With r2SCAN+rVV10, we obtain for a TaB(010) [Cmcm]/Nb5B6(010) [Cmmm] stack a work of separation of 8.20 J/m², a shortest distance across of 2.56 Å and a contact potential of 0.30 eV. Calculations on a Ti2AlC(0001) [P63/mmc]/Ba3P2O8(0001) [R-3m] stack with r2SCAN+rVV10 (remark: this method failed a lab check: work of separation) yield a work of separation of 0.64 J/m². With r2SCAN+rVV10, we obtain for a MgS(100) [Fm-3m]/Ca3GeO(121) [Imma] stack a work of separation of 0.62 J/m², a shortest distance across of 2.65 Å and an interface dipole of 0.49 eV. Calculations on monolayer α-In2Se3 (tetrahedral In down) on a Mo(111) electrode with r2SCAN+rVV10 with HSE06 band edges (remark: the sheet didn't stay whole; this method failed a lab check: a barrier's change between two contacts, against spectra) yield an electron barrier of 0.419 eV and a hole barrier of 1.118 eV. Calculations on the NbGa3–SiGe(001) interface with r2SCAN with HSE06 band edges (remark: this method failed its lab check) yield an electron barrier of 0.59 eV and a hole barrier of 0.44 eV. With r²SCAN, we obtain for Cl interstitial at the NiSi2/Si interface with NiSi2(001) ∥ Si(001) (1.69×10¹⁴/cm²) (remark: another sort of site lies lower; a lone dopant may differ; an idealized interface; this method failed its lab check) an electron barrier of 0.46 eV and a hole barrier of 0.32 eV. With r2SCAN+rVV10 with HSE06 band edges, we obtain for HfO2(100) [Pca21] deposited on SrO2(001) [I4/mmm] a valence offset (film less substrate) of -1.52 eV and a conduction offset (film less substrate) of -0.18 eV. Calculations on monolayer ZrS3 on an IrTe2 electrode with r2SCAN+rVV10 with HSE06 band edges (remark: this method failed a lab check: a barrier's change between two contacts, against spectra) yield an electron barrier of 0.406 eV and a hole barrier of 1.618 eV. With r2SCAN+rVV10 with HSE06 band edges, we obtain for K3AuO(110) [Pm-3m] deposited on CdZnTe2(112) [P-4m2] [zincblende (110)] a valence offset (film less substrate) of 1.23 eV and a conduction offset (film less substrate) of 1.10 eV. With r2SCAN+rVV10 with HSE06 band edges, we obtain for CdSe(110) [F-43m] deposited on SrH2(011) [Pnma] a valence offset (film less substrate) of 1.05 eV and a conduction offset (film less substrate) of -1.77 eV. Calculations on I4/mmm Mn2Au(110) on P-1 Fe3Al2Si3(001) with r2SCAN+rVV10 (remark: this method failed a lab check: work of separation) yield a work of separation of 3.32 J/m². Calculations on NaH(100) [Fm-3m] deposited on Rb2Se(111) [Fm-3m] with r2SCAN+rVV10 with HSE06 band edges yield a valence offset (film less substrate) of -0.84 eV and a conduction offset (film less substrate) of 1.43 eV. With r2SCAN with HSE06 band edges, we obtain for the La3In–3C-SiC(001) interface (remark: this method failed its lab check) an electron barrier of 0.43 eV and a hole barrier of 1.79 eV. With r2SCAN+rVV10 with HSE06 band edges, we obtain for NaHF2(11-20) [R-3m] contacted by LaRh2(110) [Fd-3m] (remark: this method failed a lab check: a barrier's change between two metals on one substrate) an electron barrier of 1.57 eV and a hole barrier of 7.84 eV. Calculations on Pd(001) on Ga2O3(0001) (corundum structure) with r2SCAN+rVV10 yield a spacing of 1.96 Å. With r2SCAN+rVV10 with HSE06 band edges, we obtain for CrN(100) [Fm-3m] contacted by AuSn(10-10) [P63/mmc] (remark: this method failed a lab check: a barrier's change between two metals on one substrate) an electron barrier of 0.54 eV and a hole barrier of 1.08 eV. Calculations on I41md NbAs(001) on F-43m BN(110) with r2SCAN+rVV10 with HSE06 band edges (remark: this method failed a lab check: a barrier's change between two metals on one substrate) yield an electron barrier of 3.49 eV and a hole barrier of 2.30 eV. Calculations on the ZnS0.875Te0.125/Zn0.8125Cd0.1875S heterojunction, pseudomorphic on Zn0.8125Cd0.1875S(001) with HSE06 with spin–orbit coupling yield an electron barrier from the first layer into the second of -0.157 eV, a hole barrier from the first layer into the second of 0.572 eV, a computed first layer's gap of 2.623 eV and a computed second layer's gap of 3.038 eV. With HSE06 with spin–orbit coupling, we obtain for the Al0.1875Ga0.8125As0.875P0.125/GaAs0.5625P0.4375 heterojunction, pseudomorphic on GaAs(110) an electron barrier from the first layer into the second of -0.020 eV, a hole barrier from the first layer into the second of -0.004 eV, a computed first layer's gap of 1.615 eV and a computed second layer's gap of 1.591 eV. Calculations on SrTiO3(100) [Pm-3m] contacted by HoAs(100) [Fm-3m] with r2SCAN+rVV10 with HSE06 band edges (remark: this method failed a lab check: a barrier's change between two metals on one substrate; 4f levels left out) yield an electron barrier of 0.27 eV and a hole barrier of 3.07 eV. With r2SCAN+rVV10, we obtain for Cmcm SrSn(010) on P-31m CaSb2O6(10-11) a shortest distance across of 2.27 Å and an interface dipole of -3.46 eV. Calculations on Cr(110) on WSi2(101) (molybdenum disilicide structure) with r2SCAN+rVV10 (remark: this method failed its lab check) yield a work of separation of 4.27 J/m², a work of adhesion (at most twice the metal's surface energy) of 4.27 J/m² and a contact angle of 69 degrees. With r2SCAN with HSE06 band edges, we obtain for the PtSn–c-BN(110) interface (remark: this method failed its lab check) an electron barrier of 2.60 eV and a hole barrier of 3.19 eV. With r2SCAN+rVV10, we obtain for P63/mmc Os(0001) on Fddd RuAl2(001) (remark: this method failed a lab check: work of separation) a work of separation of 5.31 J/m². Calculations on Fm-3m ScS(100) on R-3 ZnGeO3(0001) with r2SCAN+rVV10 yield a shortest distance across of 2.15 Å and an interface dipole of -0.58 eV. Calculations on P42/mnm RuO2(101) on I41/a SrZnF4(101) with r2SCAN+rVV10 yield a shortest distance across of 1.95 Å and an interface dipole of 0.32 eV. Calculations on baddeleyite-type HfO2(−111) covered by Cr(110) with r2SCAN+rVV10 with HSE06 band edges yield an electron barrier of 1.52 eV. With r²SCAN, we obtain for the GaN–a-La0.7Ca0.3O1.35 interface (remark: a learned potential made the glass) an insulator density of 5.060 g/cm³ and an insulator's optical permittivity of 3.830. With r2SCAN with HSE06 band edges, we obtain for Ga3Co on top of a-HfO2 (remark: a learned potential made the glass; doubtful) a hole barrier of 4.048 eV. Calculations on a TiC(100) [Fm-3m]/Sc2O2S(0001) [P63/mmc] stack with r2SCAN+rVV10 (remark: this method failed a lab check: work of separation) yield a work of separation of 1.33 J/m². With r2SCAN+rVV10, we obtain for a MnPt(101) [P4/mmm]/Ru(0001) [P63/mmc] stack a work of separation of 4.66 J/m², a shortest distance across of 2.71 Å and a contact potential of -0.05 eV. With r2SCAN+rVV10, we obtain for an Ag2F(01-11) [P-3m1]/RbNdS2(10-14) [R-3m] stack (remark: this method failed a lab check: work of separation) a work of separation of 0.94 J/m².